Simulation summary

Within PBE, Ca1 Ga2 P2 [P6_3/mmc, No. 194] is found to have a volume of 21.4 Å³/atom.

an Al1 Ga1 N2(11-20) slab [P3m1, No. 156] (film thickness 7.9 Å) was studied in HSE06@PBE, where its calculated band gap equals 3.41 eV.

Within HSE06, a neutral Ge vacancy in SnGeSeTe [R3m] (28-atom cell) is found to have a calculated widest band gap in the vicinity of the Fermi level of 0.771 eV and a calculated gap between the highest occupied and lowest unoccupied levels of 0.000 eV.

A neutral Ni-on-As antisite in pyrite-type NiAs2 [Pa-3, No. 205] (As-rich case, periodic cell with 24 atoms) was studied in SevenNet-0 (machine-learned potential), where its ΔEf equals 1.64 eV.